DFT results

## Cs2K4Fe2O5 [C2/m]
r2SCAN+U results
bulk-to-shear modulus ratio: 2.75
longitudinal speed of sound: 3.85 km/s
transverse sound velocity: 1.90 km/s
Debye sound velocity v_D: 2.14 km/s
Debye temperature T_D: 230 K
minimum lattice thermal conductivity: 0.56 W/m-K

## CaMg2Ag2Sn2 [R-3m]
r2SCAN results
remark: metallic, and in good metals electrons carry most of the heat
bulk-to-shear modulus ratio: 1.81
longitudinal speed of sound: 3.95 km/s
transverse sound velocity: 2.23 km/s
Debye sound velocity v_D: 2.48 km/s
Debye temperature T_D: 259 K
minimum lattice thermal conductivity: 0.58 W/m-K

## KTlPb2Cl6 [R3]
r2SCAN+rVV10 results
incompressibility K: 11.9 GPa

## UOI [C2/m]
r2SCAN+rVV10 results
electron effective mass along b: 2.4 m0
m_e* at 3° from the ab-plane normal: 39 m0

## Hf3Mo2Pd [Cmmm]
r2SCAN results
elastic constant C44: 61.3 GPa
elastic constant C55: 49.0 GPa
elastic constant C66: 75.8 GPa

## SrPd2InGa [P4/nmm]
r2SCAN results
Sr 4d partial density of states at the Fermi level per eV per Sr atom: 0.41
Pd 4d partial density of states at the Fermi level per eV per Pd atom: 0.24
In 5s partial density of states at the Fermi level per eV per In atom: 0.067
In 5p partial density of states at the Fermi level per eV per In atom: 0.64
Ga 4s partial density of states at the Fermi level per eV per Ga atom: 0.085
Ga 4p partial density of states at the Fermi level per eV per Ga atom: 0.51

## HgP2 [P6_3/mmc]
r2SCAN+rVV10 results
G: 18.8 GPa
Young's modulus: 47.4 GPa
Poisson ratio (ν): 0.26
mass density: 6.46 g/cm^3
incompressibility K: 26.8 GPa
universal anisotropy index (5G_V/G_R + K_V/K_R − 6): 8.1

## Ni4PtCu4 [I4/mmm]
r2SCAN results
total magnetic moment per atom: 0.00 Bohr magnetons per atom

## LaBi3O4I4 [Amm2]
HSE06 results
computed smallest direct band-gap energy E_g,dir: 2.48 eV
bandgap calculated with spin–orbit coupling (SOC): 1.92 eV
computed E_g^dir (with SOC): 1.92 eV

## NbCo2Ir [P4/mmm]
r2SCAN results
optical reflectivity R at 450 nm: 66 %
optical reflectivity R at 550 nm: 66 %
optical reflectivity R at 633 nm: 65 %
optical reflectivity R at 650 nm: 65 %

## BaSrH3Br [P3m1]
r2SCAN results
electron mass m* in the basal (ab) plane: 0.64 m0
m_e*[001]: 0.48 m0

## Li4NCl [R-3m]
r2SCAN results
in-plane (ab) hole effective mass: 0.98 m0

## Li2DyTmSe4 [P2/m]
r2SCAN results
d_NN(Li–Se): 2.82 angstrom
d_NN(Tm–Se): 2.82 angstrom
d_NN(Dy–Se): 2.84 angstrom

## SmNiGe3 [Cmmm]
r2SCAN results
real part ε_1 of the complex permittivity for 633 nm light: 1.7
ε_2 at 633 nm: 22

## CsNaNpTe3 [P2_1/m]
r2SCAN+rVV10 results
separation of the two highest valence bands in the VBM spin channel: 0.04 eV

## Ba3ZnOs2O9 [P63/mmc]
r2SCAN results
occupation n_2p per O atom: 5.1
occupied O 2p band center relative to the valence band maximum: -3.60 eV